[PBE0-D3(BJ)] the gas-phase reaction Y(MeCp)3 + H2O → Y(MeCp)2(OH) + MeCpH (remark: not checked against measurements; the saddle lies below the separated products; the barrier from the reactants' complex may be much higher): Δ‡H (one step, 298 K, from separated reactants) = 1.3 kJ/mol, activation entropy at 298 K and 1 bar for a single step, relative to separated reactants = -137 J/(mol K)
[ωB97M-V//PBE0-D3(BJ)] the gas-phase reaction V(NHMe)4 → VH(NHMe)3 + HN=CH2 (remark: not checked against measurements; the saddle lies below the separated products): single-step enthalpy barrier at 298 K = 182.1 kJ/mol, ΔG‡ (298 K, 1 bar), one step = 181 kJ/mol, ΔG‡ (500 K, 1 bar), one step = 180 kJ/mol, ΔG‡ (700 K, 1 bar), one step = 180 kJ/mol
[RPBE//PBE0-D3(BJ)] gas-phase reaction SiFI3 → SiFI + I2 (remark: the same calculation in ωB97M-V missed its lab check on main-group barriers): single-step activation enthalpy at 298 K = 263.0 kJ/mol
[PBE0-D3(BJ)//ωB97X-D3(BJ)] addition MoOCl₄(g) + HCl(g) → Mo(OH)Cl₅(g) (remark: not checked against measurements): enthalpy barrier at 298 K with respect to the free reactants on the singlet potential energy surface = 95.2 kJ/mol
[PBE0-D3(BJ)] gas-phase reaction SiMe3(NEt2) + H2O → SiMe2(NEt2)(OH) + CH4 (remark: not checked against measurements; the barrier from the reactants' complex may be much higher): Δ‡H (one step, 298 K, from separated reactants) = 177.4 kJ/mol, activation entropy at 298 K and 1 bar for a single step, relative to separated reactants = -177 J/(mol K)
[ωB97M-V//PBE0-D3(BJ)] gas-phase reaction AlMe2(OiPr) + H2O → AlMe2(OH) + iPrOH (remark: not checked against measurements; the saddle lies below the separated products; the reactants first form a complex; the barrier from the reactants' complex may be much higher): Δ‡H (one step, 298 K, from separated reactants) = -56.5 kJ/mol, ΔG‡ (298 K, 1 bar), one step, relative to separated reactants = -7 kJ/mol, ΔG‡ (500 K, 1 bar), one step, relative to separated reactants = 26 kJ/mol, ΔG‡ (700 K, 1 bar), one step, relative to separated reactants = 58 kJ/mol
[CCSD(T)//PBE0-D3(BJ)] gas-phase reaction W(CH3)6 → W(CH2)(CH3)4 + CH4 (remark: the same calculation in ωB97M-V missed its lab check on main-group barriers): single-step activation enthalpy at 298 K = 130.3 kJ/mol
[r²SCAN-D4//PBE0-D3(BJ)] the gas-phase reaction B(NHtBu)3 → B(NH2)(NHtBu)2 + Me2C=CH2 (remark: not checked against measurements): single-step enthalpy barrier at 298 K = 272.3 kJ/mol